| Formula | Case | Method | Remark | Initial-state O 1s binding-energy shift (relative to its element's mean in the defect-free film) [eV] | Initial-state O 1s binding-energy shift (relative to the same atom without the defect) [eV] |
|---|---|---|---|---|---|
| a-InGaZnO$_{4}$ model prepared by cooling at 270 K/ps | O atom (bonded to 1 In, 1 Ga and 1 Zn; 2.28 Å from the defect) at an O vacancy holding two H (charge +2; as one H on metal and a hydroxyl; the missing O was bonded to 2 Ga and 1 Zn; nearest metals Ga at 1.8 Å, Zn at 1.9 Å, Ga at 2.4 Å, In at 2.8 Å and Zn at 3.6 Å) | r2SCAN meta-GGA | not checked against measurements; a learned potential made the glass; includes a lasting rearrangement of the glass; without the cell's charged background, about 0.2 eV higher per unit of positive charge; with the core hole its sign may differ | 0.28 | 0.44 |